According to r2SCAN, GaAl3N4 in Pmn21 has an elastic constant (C11) of 396 GPa, an elastic constant (C12) of 137 GPa, an elastic constant (C13) of 102 GPa, an elastic constant (C22) of 396 GPa, an elastic constant (C23) of 102 GPa and an elastic constant (C33) of 399 GPa.
According to r2SCAN+rVV10 and r2SCAN, Tl2ZnI4 in P21 has an elastic constant (C11) of 24.6 GPa, an elastic constant (C12) of 10.3 GPa, an elastic constant (C13) of 12.4 GPa, an elastic constant (C22) of 24.5 GPa, an elastic constant (C23) of 10.6 GPa and an elastic constant (C33) of 23.6 GPa.
At the r2SCAN level, orthorhombic AgAlS2 in Pna2_1 shows an elastic constant (C44) of 20.9 GPa, an elastic constant (C55) of 17.3 GPa and an elastic constant (C66) of 19.3 GPa.
According to r2SCAN+rVV10 and r2SCAN, orthorhombic Sr2BiGaS5 in Cmc2_1 has an elastic constant (C44) of 22.1 GPa, an elastic constant (C55) of 42.0 GPa and an elastic constant (C66) of 30.7 GPa.
At the r2SCAN level, orthorhombic Zn2GaO2N in Cmc2_1 shows an elastic constant (C44) of 54.6 GPa, an elastic constant (C55) of 49.2 GPa and an elastic constant (C66) of 54.6 GPa.
At the r2SCAN level, chalcopyrite CuBS2 shows an elastic constant (C11) of 189 GPa, an elastic constant (C12) of 89.1 GPa, an elastic constant (C13) of 93.8 GPa, an elastic constant (C33) of 180 GPa, an elastic constant (C44) of 87.7 GPa and an elastic constant (C66) of 96.5 GPa.
At the r2SCAN level, monoclinic Ga2Se2S in Cc shows an elastic constant (C44) of 26.3 GPa, an elastic constant (C55) of 22.1 GPa, an elastic constant (C66) of 22.7 GPa, an elastic constant (C15) of -3.3 GPa, an elastic constant (C25) of -0.6 GPa and an elastic constant (C35) of -5.2 GPa.
According to r2SCAN, monoclinic La2Hf2O7 in P2_1 has an elastic constant (C44) of 23.8 GPa, an elastic constant (C55) of 71.5 GPa, an elastic constant (C66) of 99.6 GPa, an elastic constant (C15) of 0.5 GPa, an elastic constant (C25) of 0.1 GPa and an elastic constant (C35) of -0.3 GPa.
At the r2SCAN level, InGeNbO6 in P42nm shows an elastic constant (C11) of 284 GPa, an elastic constant (C12) of 182 GPa, an elastic constant (C13) of 155 GPa, an elastic constant (C33) of 452 GPa, an elastic constant (C44) of 85.3 GPa and an elastic constant (C66) of 209 GPa.
According to r2SCAN+rVV10 and r2SCAN, tetragonal AgInSnSe4 in I-4 has an elastic constant (C11) of 43.8 GPa, an elastic constant (C12) of 24.6 GPa, an elastic constant (C13) of 28.4 GPa, an elastic constant (C33) of 46.8 GPa, an elastic constant (C44) of 22.1 GPa and an elastic constant (C66) of 22.0 GPa.
At the r2SCAN level, orthorhombic La3GaO6 in Cmc2_1 shows an elastic constant (C11) of 193 GPa, an elastic constant (C12) of 75.3 GPa, an elastic constant (C13) of 90.2 GPa, an elastic constant (C22) of 191 GPa, an elastic constant (C23) of 91.5 GPa and an elastic constant (C33) of 230 GPa.
At the r2SCAN level, orthorhombic Sr2ScGaS5 in Cmc2_1 shows an elastic constant (C11) of 124 GPa, an elastic constant (C12) of 28.2 GPa, an elastic constant (C13) of 31.1 GPa, an elastic constant (C22) of 72.7 GPa, an elastic constant (C23) of 41.3 GPa and an elastic constant (C33) of 74.3 GPa.